Computed values

r2SCAN+rVV10 gives a rearranged form of bare C54-TiSi2(001), after adsorbing 0.6 Cl per nm² (1.57 nm^2 surface supercell) (remark: a rebuilt layer, which a real surface needn't reach; from a provisional projection) an average ICOHP of intact back bonds to Si and Ti before modification, for surface Ti that bonds to 1 added Cl of -1.90 eV and a mean ICOHP of the unbroken Ti–Si and Ti–Ti backbonds after surface modification (surface Ti bound to 1 of the added Cl atoms) of -1.88 eV.